Simulation summary

CsK2CdF5 (Immm), (100) surface, 8.7 Å film by HSE06 -> computed smallest direct gap 5.976 eV